Calculated properties

crystal; symmetry; case; method; remark; result; measured
AlAuS2; P2/c; (110) facet, 15.7 Å thick; hybrid DFT (HSE06); -; surface energy per unit area 0.57 J/m²; -
CrNb2TaN2; P4/nmm; (100) facet, 7.6 Å thick; DFT (r2SCAN); doubtful; computed energy band gap 0.00 eV; -
Pt5AgZn6; Cmmm; neutral Pt vacancy (site 1 of 3), 36-atom cell; DFT-PBEsol; -; electronic density of states near the Fermi level (within about 0.4 eV) 0.241 states/eV per atom; -
BaI2O6; C2/c; -; DFT-PBEsol; -; E_f -1.21 eV per atom; formation enthalpy -997.5 kJ/mol, or -1.149 eV/atom (298 K)
Mo6BaTe8; R-3; neutral Mo on the Te site (Mo_Te) (3-fold site), cell size N_atoms = 30; r2SCAN+SOC; doubtful: the average over energy may be far from the value at the Fermi level itself, and can even change the other way; electronic density of states near the Fermi level (within about 0.4 eV) 0.292 states/eV per atom; -
double perovskite RuNiLa2O6; -; (010) facet, 11.3 Å thick; hybrid DFT (HSE06); -; E_vac − E_VBM 5.35 eV; -
Al3Rh; P4_2/mnm; Ge atom occupying an Al lattice site (Ge_Al) (2-fold site), sublattice concentration 1/24; DFT (r2SCAN); -; "unit-cell parameter a 6.510 Å; unit cell dimension c 6.377 Å; average bond length at the dopant site (2 nearest neighbors) 2.484 Å; relative variation of the volume per atom 0.037 %"; -
TiLu2MgO6; P2_1/c; Bi atom occupying a Ti lattice site (Bi_Ti), sublattice concentration 1/4; hybrid DFT (HSE06); -; "computed maximum bandgap in the neighbourhood of the Fermi energy 2.369 eV; computed gap between the highest occupied and lowest unoccupied levels 1.229 eV; total magnetization of the cell 1 μB; maximum site-projected spin moment 0.184 μB"; -
CuPd6As; I4/mmm; -; optPBE-vdW; doubtful: it includes the strain energy of another functional's geometry; E_f -0.14 eV per atom; -
NbW2Mo4; Fmmm; -; DFT-PBEsol; -; frequency of the lowest Γ-point optical mode (negative values denote imaginary frequencies) 60.86 cm⁻¹; -
InNa5O4; Pmmn; (010) facet, 7.6 Å thick; HISS; -; computed energy band gap 3.25 eV; -
ZnZr2Y; P4mm; neutral missing Zr atom (v_Zr) (next to 1 Y, 4 Zn and 8 Zr), 32-atom supercell, referenced to the pure elements; DFT (LDA); doubtful: it includes the strain energy of another functional's geometry; formation enthalpy 2.16 eV; -